First-principles data

| Crystal | Symmetry | Case | Method | Remark | Highest saddle-point energy relative to the substitutional solute [eV] |
|---|---|---|---|---|---|
| cubic niobium (Nb) | Im-3m | diffusion of interstitial Ag | r²SCAN | this method missed its lab check | 3.79 |